| Crystal | Space group | Functional | Result | measured |
|---|---|---|---|---|
| MgPbP2 | I-42d | DFT (r2SCAN) | single-crystal elastic constant C33 77.12 GPa; single-crystal elastic constant C44 35.66 GPa; ν$_H$ 0.300; polycrystalline longitudinal sound velocity 4.381 km/s; transverse elastic wave velocity in the polycrystal 2.341 km/s; Debye temperature from elastic wave velocities 261.4 K | - |
| Ga$_3$PdSc$_4$ | P4/mmm | DFT-PBEsol | single-crystal elastic constant C33 110.8 GPa; single-crystal elastic constant C44 65.63 GPa; ν$_H$ 0.322; polycrystalline longitudinal sound velocity 5.004 km/s; transverse elastic wave velocity in the polycrystal 2.563 km/s; Debye temperature from elastic wave velocities 326.4 K | - |
| Pd2NiSb6 | P-31m | DFT-PBEsol | single-crystal elastic constant C33 109.5 GPa; single-crystal elastic constant C44 66.99 GPa; ν$_H$ 0.313; polycrystalline longitudinal sound velocity 4.232 km/s; transverse elastic wave velocity in the polycrystal 2.208 km/s; Debye temperature from elastic wave velocities 260.0 K | - |
| Sc$_5$PSe$_4$ | I4/m | DFT-PBEsol | single-crystal elastic constant C33 219.5 GPa; single-crystal elastic constant C44 34.05 GPa; ν$_H$ 0.271; polycrystalline longitudinal sound velocity 5.615 km/s; transverse elastic wave velocity in the polycrystal 3.147 km/s; Debye temperature from elastic wave velocities 388.3 K | - |
| In$_5$AgAu$_3$ | I$\bar{4}$m2 | DFT-PBEsol | single-crystal elastic constant C33 101.7 GPa; single-crystal elastic constant C44 11.64 GPa; ν$_H$ 0.410; polycrystalline longitudinal sound velocity 3.078 km/s; transverse elastic wave velocity in the polycrystal 1.205 km/s; Debye temperature from elastic wave velocities 143.7 K | - |
| Mg3Y3PtPd2 | P-62m | DFT-PBEsol | single-crystal elastic constant C33 100.1 GPa; single-crystal elastic constant C44 30.71 GPa; ν$_H$ 0.366; polycrystalline longitudinal sound velocity 4.160 km/s; transverse elastic wave velocity in the polycrystal 1.910 km/s; Debye temperature from elastic wave velocities 232.3 K | - |
| ZrHfO | P3m1 | hybrid DFT (HSE06) | single-crystal elastic constant C33 320.1 GPa; single-crystal elastic constant C44 119.8 GPa; ν$_H$ 0.241; polycrystalline longitudinal sound velocity 5.754 km/s; transverse elastic wave velocity in the polycrystal 3.362 km/s; Debye temperature from elastic wave velocities 444.2 K | - |
| Bi$_2$FeZr$_3$Hf$_3$ | P$\bar{6}$2m | hybrid DFT (HSE06) | single-crystal elastic constant C33 187.9 GPa; single-crystal elastic constant C44 91.58 GPa; ν$_H$ 0.260 | - |
| InV$_2$ | I4/mmm | hybrid DFT (HSE06) | single-crystal elastic constant C33 210.5 GPa; single-crystal elastic constant C44 116.5 GPa; ν$_H$ 0.239; polycrystalline longitudinal sound velocity 5.982 km/s; transverse elastic wave velocity in the polycrystal 3.505 km/s; Debye temperature from elastic wave velocities 461.7 K | - |
| Sn$_2$Mg$_6$O | P$\bar{3}$m1 | DFT (r2SCAN) | single-crystal elastic constant C33 99.32 GPa; single-crystal elastic constant C44 21.28 GPa; maximum zone-centre phonon frequency ω$_{max}$ of the modelled cell 345.9 cm⁻¹; ν$_H$ 0.298; polycrystalline longitudinal sound velocity 5.024 km/s; transverse elastic wave velocity in the polycrystal 2.696 km/s | - |
| AgYbGe | P$\bar{6}$2m | DFT-PBEsol | single-crystal elastic constant C33 113.7 GPa; single-crystal elastic constant C44 56.48 GPa; ν$_H$ 0.292; polycrystalline longitudinal sound velocity 3.662 km/s; transverse elastic wave velocity in the polycrystal 1.984 km/s; Debye temperature from elastic wave velocities 243.2 K | C33 = 39.7 GPa (ZrNiAl type, single crystal, 4.2 K, ultrasonic phase comparison), C44 = 34.4 GPa (ZrNiAl type, single crystal, 4.2 K, ultrasonic phase comparison) |
| NiRb$_2$Br$_4$Cl$_2$ | I4/mmm | DFT-PBEsol | single-crystal elastic constant C33 22.59 GPa; single-crystal elastic constant C44 8.78 GPa; ν$_H$ 0.290; polycrystalline longitudinal sound velocity 2.382 km/s; transverse elastic wave velocity in the polycrystal 1.295 km/s; Debye temperature from elastic wave velocities 141.9 K | - |